{"formula": "Ge3As2Te6", "sg": "R-3m", "xc": "r²SCAN+rVV10", "d_NN(As–Te) [Å]": 2.83, "d_NN(Ge–Te) [Å]": 2.93}
{"formula": "Ba6Y3Cu9O20", "sg": "Pmmm", "xc": "DFT (r2SCAN)", "d_NN(Cu–O) [Å]": 1.77, "d_NN(Y–O) [Å]": 2.39, "d_NN(Ba–O) [Å]": 2.70}
{"formula": "PdGaRhO6", "sg": "P42nm", "xc": "DFT (r2SCAN)", "d_NN(Rh–O) [Å]": 1.94, "d_NN(Ga–O) [Å]": 1.95, "d_NN(Pd–O) [Å]": 1.97}
{"formula": "Li2Ni3GaO8", "sg": "C2/m", "xc": "r²SCAN+U", "d_NN(Ni–O) [Å]": 1.87, "d_NN(Li–O) [Å]": 1.89, "d_NN(Ga–O) [Å]": 1.96}
{"formula": "CrNi15Zn4", "sg": "P4/mmm", "xc": "DFT (r2SCAN)", "d_NN(Cr–Ni) [Å]": 2.48, "distance between nearest nickel atoms [Å]": 2.48, "d_NN(Ni–Zn) [Å]": 2.49}
{"formula": "Cs2InGaBr6", "sg": "Fm-3m", "xc": "r²SCAN+rVV10", "d_NN(In–Br) [Å]": 2.69, "d_NN(Ga–Br) [Å]": 2.89, "d_NN(Cs–Br) [Å]": 3.95}
{"formula": "HfZr2Al2", "sg": "P4/mbm", "xc": "DFT (r2SCAN)", "distance between nearest aluminum atoms [Å]": 2.61, "d_NN(Zr–Al) [Å]": 2.79, "d_NN(Hf–Al) [Å]": 3.03}
{"formula": "Sr3Au6Ge2Si", "sg": "P-3m1", "xc": "DFT (r2SCAN)", "d_NN(Au–Si) [Å]": 2.44, "d_NN(Au–Ge) [Å]": 2.53, "d_NN(Sr–Ge) [Å]": 3.19, "d_NN(Sr–Au) [Å]": 3.31}
{"formula": "MnCo6In5", "sg": "Cmmm", "xc": "DFT (r2SCAN)", "d_NN(Co–In) [Å]": 2.61, "d_NN(Mn–Co) [Å]": 2.65}
{"formula": "Rb3La2PuTe6", "sg": "C2/m", "xc": "r²SCAN+rVV10", "d_NN(Pu–Te) [Å]": 3.17, "d_NN(La–Te) [Å]": 3.24, "d_NN(Rb–Te) [Å]": 3.63}
{"formula": "C6H8N6O4", "sg": "P-1", "xc": "r²SCAN+rVV10", "d_NN(H–N) [Å]": 1.01, "d_NN(C–H) [Å]": 1.09, "d_NN(O–N) [Å]": 1.23, "d_NN(C–O) [Å]": 1.24, "d_NN(C–N) [Å]": 1.33}
{"formula": "NaNdP2S6", "sg": "P-1", "xc": "DFT (r2SCAN)", "d_NN(P–S) [Å]": 2.01, "d_NN(Na–S) [Å]": 2.85, "d_NN(Nd–S) [Å]": 2.89}
{"formula": "Sn6TeSe3S2", "sg": "C2/m", "xc": "r²SCAN+rVV10", "d_NN(Sn–S) [Å]": 2.66, "d_NN(Sn–Se) [Å]": 2.75, "d_NN(Sn–Te) [Å]": 3.14}
{"formula": "CaZn", "sg": "Pnma", "xc": "DFT (r2SCAN)", "distance between nearest zinc atoms [Å]": 2.57, "d_NN(Ca–Zn) [Å]": 3.08}
{"formula": "Al2CO", "sg": "P-4m2", "xc": "DFT (r2SCAN)", "d_NN(Al–C) [Å]": 1.91, "d_NN(Al–O) [Å]": 1.96}
{"formula": "Ta3Rh3Pd2", "sg": "Pmmm", "xc": "DFT (r2SCAN)", "d_NN(Ta–Rh) [Å]": 2.70, "d_NN(Rh–Pd) [Å]": 2.76}
{"formula": "La5Sc", "sg": "R32", "xc": "DFT (r2SCAN)", "distance between nearest lanthanum atoms [Å]": 3.48, "d_NN(La–Sc) [Å]": 3.57}
{"formula": "Fe9ZnGe2", "sg": "I4/mmm", "xc": "DFT (r2SCAN)", "distance between nearest iron atoms [Å]": 2.53, "d_NN(Fe–Ge) [Å]": 2.53, "d_NN(Fe–Zn) [Å]": 2.53}
{"formula": "Mg6Ga5N", "sg": "R-3c", "xc": "DFT (r2SCAN)", "d_NN(Mg–N) [Å]": 2.17, "distance between nearest gallium atoms [Å]": 2.66}
{"formula": "Ba4SiSb4", "sg": "P42/nmc", "xc": "r²SCAN+rVV10", "d_NN(Si–Sb) [Å]": 2.64, "d_NN(Ba–Si) [Å]": 3.43}
{"formula": "La5Ir4Sn10", "sg": "P4/mbm", "xc": "DFT (r2SCAN)", "d_NN(Ir–Sn) [Å]": 2.65, "d_NN(La–Sn) [Å]": 3.19}
{"formula": "K2Ga2As3", "sg": "P21/c", "xc": "r²SCAN+rVV10", "d_NN(Ga–As) [Å]": 2.44, "d_NN(K–As) [Å]": 3.14, "d_NN(K–Ga) [Å]": 3.24}
{"formula": "Y2RhIrGa4", "sg": "Amm2", "xc": "DFT (r2SCAN)", "distance between nearest gallium atoms [Å]": 2.59, "d_NN(Rh–Ga) [Å]": 2.59, "d_NN(Ir–Ga) [Å]": 2.60, "d_NN(Y–Rh) [Å]": 2.87, "d_NN(Y–Ir) [Å]": 2.89}
{"formula": "Ca2FeAsO6", "sg": "P4mm", "xc": "r²SCAN+U", "d_NN(As–O) [Å]": 1.71, "d_NN(Fe–O) [Å]": 1.84, "d_NN(Ca–O) [Å]": 2.38}